{"formula": "o-HfO2", "sg": "Pca21, orthorhombic", "case": "lanthanum-for-hafnium substitution, charge 0, spin 1/2, about C1 symmetry, nucleus: Hf with 7 O at 2.02 to 2.25 Å, 2.1 Å from the atom with the most spin, mean of 2 alike", "xc": "DD-PBE0 on HSE06 geometries", "remark": "a lower, rearranged state exists; the electron may be partly the host's own; the isotropic part lacks core polarization", "A_iso(¹⁷⁷Hf) [MHz]": -23.4, "dipolar ¹⁷⁷Hf hyperfine coupling constant T (A∥ = a_iso + 2T) [MHz]": -0.93}